Simulation summary

Within PBEsol ΔSCF on r²SCAN+rVV10 geometries, a surface Y atom (bonded to 5 O; 1.2 Å below the surface's top heavy atom; one of 3 alike) of hydroxylated cubic bixbyite Y2O3(111) (3.1 bridging OH/nm²) (remark: its lab check passed, but had no case like this; less sure for a transition metal in a compound) is found to have a core-level Y 3d5/2 binding-energy shift (relative to the substrate's own line) of 0.10 eV.